Calculated properties

Q: What does mBEEF give for Sc substituting for Nb (6-fold site) in Nb3B2 in P4/mbm (1 in 18)?
A: The density of states within about 0.4 eV of the Fermi level is 0.357 states/eV per atom.